With LDA, we obtain for VCrIr3Mn3 [P-6m2] a volume of 12.1 Å³/atom. With GGA-PBEsol, we obtain for AgCuSc2Se4 [I-42m] (-0.75% uniaxial strain along [001]) a calculated smallest direct gap of 1.326 eV.